{"compound": "Mg2CdZn2S5", "space_group": "R3m", "method": "DFT (PBEsol)", "static dielectric constant ε0": 8.3}
{"compound": "Ba2ZrSnO6", "space_group": "Fm-3m", "system": "at 3 GPa", "method": "DFT (PBEsol)", "static dielectric constant ε0": 26.4}
{"compound": "rhombohedral CaPbTe2", "space_group": "R-3m, No. 166", "method": "DFT (PBEsol)", "static dielectric constant ε0": 27.3}
{"compound": "tetragonal Be2SeTe", "space_group": "I-42d, No. 122", "method": "DFT (PBEsol)", "static dielectric constant ε0": 8.3}
{"compound": "tetragonal MgCu2SiS4", "space_group": "I-42m, No. 121", "system": "(001)-plane biaxial strain: +1.5%", "method": "DFT (PBEsol)", "static dielectric constant ε0": 9.3}
{"compound": "cubic NaScOsH6", "space_group": "F-43m, No. 216", "method": "DFT (r2SCAN)", "static dielectric constant ε0": 16.3}
{"compound": "tetragonal Mg2Cd3Se5", "space_group": "I-4m2, No. 119", "system": "(001)-plane biaxial strain: +1%", "method": "DFT (PBEsol)", "remark": "doubtful", "static dielectric constant ε0": 9.3}
{"compound": "LaLuV2O8", "space_group": "I-4m2", "system": "-0.5% biaxial strain in the (001) plane", "method": "DFT (PBEsol)", "static dielectric constant ε0": 13.0}